| formula | space group | method | enthalpy of formation [eV/atom] |
|---|---|---|---|
| SrCdInSbO6 | #146 | HSE06 | -1.78 |
| BaZn(CO3)F2 | #176 | HSE06 | -2.47 |
| HgIn2Te3Se | #156 | r2SCAN+rVV10 | -0.34 |
| RbK2InAs2 | #64 | r2SCAN+rVV10 | -0.58 |